Calculated properties

With r2SCAN+rVV10, we obtain for orthorhombic KLa₂CuSe₄ (Cmcm) a hole eff. mass (a direction) of 0.58 m_0, a hole effective mass along [001] of 2.2 m_0 and an effective hole mass parallel to b of 10 m_0.
Calculations on Ac2Ti2O5S2 (I4/mmm) with r²SCAN yield an effective mass of holes in the a–b plane of 0.48 m_0.